tetragonal ZnSc2Ta3 (space group P4/mmm); r2SCAN+SOC; electronic DOS in a window of about ±0.2 eV centered on the Fermi energy: 0.838 states/eV per atom
orthorhombic Hf2N2Te (space group Immm); MACE-MPA-0+D3(BJ) (machine-learned potential); E_f: -1.55 eV atom⁻¹
tetragonal SnAg2MgSe4 (space group I-42m), (100) biaxial strain, ε = +0.5%; PBEsol; energy relative to the unstrained structure: 0.134 meV atom⁻¹; direction-averaged in-plane stress σip (positive for tension): 0.166 GPa
monoclinic AlScN2 (space group C2/m); HSE06; average volume per atom: 11.5 Å^3/atom